DFT results

| compound | case | method | remark | result |
|---|---|---|---|---|
| a-SiO<sub>2</sub> with an OH site density of 4.1 sites/nm² | MoO2Cl2 adsorbed on a full inhibitor layer of ethanol (bound by EtOH + OH* → C2H5O* + H2O; 3.4 per nm²), less one molecule per cell,, 1.45 nm² surface unit cell, gas-phase pressure of 10 Pa | transition-state theory on rev-vdW-DF2//r²SCAN+rVV10 | not checked against measurements; one patch of a glass that a learned potential made; the slab has a lower form; with estimated vibrations | log10 of the equilibrium site occupancy (fraction of sites) by the intact molecule at 400 °C, neglecting reactions -9.2 |
| a-HfO<sub>2</sub> with an OH site density of 6.7 sites/nm² | tetrakis(tert-butoxo)hafnium adsorbed on a full inhibitor layer of trimethoxy(propyl)silane (bound by Si(nPr)(OMe)3 + H* → SiC5H13O2* + CH4O; 2.5 per nm²), 1.19 nm² surface unit cell, gas-phase pressure of 10 Pa | transition-state theory on HSE06-D3(BJ)//r²SCAN+rVV10 | not checked against measurements; crowded by its periodic images; one patch of a glass that a learned potential made; with estimated vibrations | log10 of the equilibrium site occupancy (fraction of sites) by the intact molecule at 250 °C, neglecting reactions -8.8 |
| amorphous Al2O3 with 7.2 OH per nm² | MoCl5 adsorbed on a full inhibitor layer of methanethiol (bound by MeSH + OH* → CH3S* + H2O; 4.5 per nm²), 1.11 nm² cell, gas at 10 Pa | transition-state theory on rev-vdW-DF2//r²SCAN+rVV10 | not checked against measurements; one patch of a glass that a learned potential made; the slab has a lower form; with estimated vibrations | log10 of the equilibrium site occupancy (fraction of sites) by the intact molecule at 400 °C, neglecting reactions -5.5 |
| amorphous Si<sub>3</sub>N<sub>4</sub> with 4.3 NH<sub>2</sub> and 4.3 NH per 100 Å² of surface | tris(acetylacetonato)ruthenium adsorbed on a full inhibitor layer of acetic acid (bound by AcOH + NH2* → C2H3O2* + NH3; 4.3 per nm²), 1.16 nm² surface unit cell, gas-phase pressure of 10 Pa | transition-state theory on HSE06-D3(BJ)//r²SCAN+rVV10 | not checked against measurements; crowded by its periodic images; one patch of a glass that a learned potential made; the slab has a lower form; with estimated vibrations | log10 of the equilibrium site occupancy (fraction of sites) by the intact molecule at 250 °C, neglecting reactions -6.3 |
| bare ruthenium(0001) | HfCl4 adsorbed on a full inhibitor layer of bis(dimethylamino)dimethylsilane (bound by SiMe2(NMe2)2 → SiC6H17N2* + ½ H2; 1.9 per nm²), 1.57 nm² surface unit cell, gas-phase pressure of 10 Pa | transition-state theory on rev-vdW-DF2//r²SCAN+rVV10 | not checked against measurements; with estimated vibrations | log10 of the equilibrium site occupancy (fraction of sites) by the intact molecule at 250 °C, neglecting reactions -8.0 |
| bare copper(111) | pentakis(dimethylamido)tantalum adsorbed, 0.88 nm² surface unit cell, gas-phase pressure of 10 Pa | transition-state theory on r²SCAN+rVV10 | crowded by its periodic images | log10 of the equilibrium site occupancy (fraction of sites) by the intact molecule at 250 °C, neglecting reactions -1.7 |
| bare W(110) | bis(cyclopentadienyl)dimethylhafnium adsorbed on a full inhibitor layer of bis(dimethylamino)dimethylsilane (bound by SiMe2(NMe2)2 → SiC4H12N* + C2H6N*; 1.3 per nm²), 1.48 nm² cell, gas at 10 Pa | transition-state theory on rev-vdW-DF2//r²SCAN+rVV10 | not checked against measurements; with estimated vibrations | log10 of the equilibrium site occupancy (fraction of sites) by the intact molecule at 250 °C, neglecting reactions -8.7 |
| clean (100)-oriented TiN surface | bis(ethylcyclopentadienyl)ruthenium adsorbed on a full inhibitor layer of butanal (bound by butanal → C4H7O* + ½ H2; 5.6 per nm²), 1.78 nm² surface unit cell, gas-phase pressure of 10 Pa | transition-state theory on rev-vdW-DF2//r²SCAN+rVV10 | not checked against measurements; with estimated vibrations | log10 of the equilibrium site occupancy (fraction of sites) by the intact molecule at 250 °C, neglecting reactions -8.7 |